Simulation summary

Ni5Al3 [Cmmm], randomly placed Ni atoms on Al sites, 6.2 per 100 lattice sites, or 17% of the Al sites, begun with parallel moments by PBEsol -> closest Al···Al contact 2.68 Å, minimum Al–Ni nearest-neighbor distance 2.35 Å, closest Ni···Ni contact 2.36 Å
AlZr3 [Pm-3m], antisite disorder, chemical long-range order 0.74 on a scale from 0 for random to 1 for ordered by PBEsol -> closest Al···Al contact 2.90 Å, minimum Al–Zr nearest-neighbor distance 2.89 Å, closest Zr···Zr contact 2.92 Å
AlNb3 [Pm-3n], randomly placed Nb vacancies, defect-to-lattice-site ratio 6.2:100, corresponding to 8% of the niobium positions by PBEsol -> closest Al···Al contact 4.23 Å, minimum Al–Nb nearest-neighbor distance 2.72 Å, closest Nb···Nb contact 2.50 Å
CoAl [Pm-3m], randomly placed Al vacancies, 11.8 per 100 lattice sites, or 24% of the Al sites, begun with parallel moments by PBEsol (remark: not fully relaxed) -> closest Al···Al contact 2.60 Å, minimum Al–Co nearest-neighbor distance 2.26 Å, closest Co···Co contact 2.19 Å